Simulation summary

## HfCoNiSi<sub>2</sub> (I-4m2)
GGA-PBEsol results
average DOS within approximately ±0.2 eV of the Fermi level: 0.690 states/eV per atom
spin polarization P close to the Fermi level: 6.04 %
highest spin magnetic moment among all atomic sites: 0.305 Bohr magnetons

## Mn<sub>3</sub>Co<sub>3</sub>Ga<sub>2</sub> (R-3m), +1.2% biaxial strain in the (0001) plane
GGA-PBE results
remark: doubtful
average DOS within approximately ±0.2 eV of the Fermi level: 0.646 states/eV per atom
spin polarization P close to the Fermi level: 8.75 %
highest spin magnetic moment among all atomic sites: 3.152 Bohr magnetons
energy difference ΔE with respect to the unstrained lattice: 3.651 meV atom⁻¹
mean biaxial stress (tension positive): 3.971 GPa

## ZnGeO<sub>3</sub> (R3m), on the lattice of ZnSiO3
PBE+D3(BJ) results
average DOS within approximately ±0.2 eV of the Fermi level: 0.149 states/eV per atom

## TiZrTe4 (P2/m), +2.4% uniaxial strain along [010], other dimensions held
DFT-LDA results
remark: doubtful
average DOS within approximately ±0.2 eV of the Fermi level: 0.379 states/eV per atom